DFT results

With r2SCAN+rVV10, we obtain for TiK8As4 in Fd-3m, cubic (temp. 300 K) a lattice heat conductivity of 1.1 W/m-K, a monoisotopic lattice thermal conductivity of 1.1 W/m-K, a lattice contribution to the thermal conductivity with 100 nm grains of 0.88 W/m-K, a phonon thermal diffusivity of 0.91 mm²/s, a volumetric heat capacity at constant volume of 1.19 MJ/(m³ K) and an anharmonic phonon linewidth as a percentage of phonon frequency (weighted by heat capacity) of 2.0. With r2SCAN, we obtain for IrIn6O12 in R-3, rhombohedral (temp. 300 K) a lattice heat conductivity of 3.6 W/m-K, a monoisotopic lattice thermal conductivity of 3.6 W/m-K, a lattice contribution to the thermal conductivity with 100 nm grains of 2.6 W/m-K, a phonon thermal diffusivity of 1.4 mm²/s, a volumetric heat capacity at constant volume of 2.66 MJ/(m³ K) and an anharmonic phonon linewidth as a percentage of phonon frequency (weighted by heat capacity) of 3.1.